First-principles data

AlSiTe [R-3m, rhombohedral], temperature: 300, carriers: electrons, doping: 19 / phonons at Γ and the response to a field (r2SCAN+D4) / ε<sub>static</sub> as supplied to AMSET 9.2 / effective PO phonon energy ħω_PO 38 meV
Na3As [P63/mmc], temperature: 300, carriers: electrons, doping: 19 / phonons at Γ and the response to a field (r2SCAN+rVV10) / ε<sub>static</sub> as supplied to AMSET 12.7 / effective PO phonon energy ħω_PO 22 meV
Cd<sub>3</sub>I<sub>5</sub> [C2/m, monoclinic], temperature: 300, carriers: holes, doping: 19 / phonons at Γ and the response to a field (r2SCAN+rVV10) / ε<sub>static</sub> as supplied to AMSET 9.4 / effective PO phonon energy ħω_PO 16 meV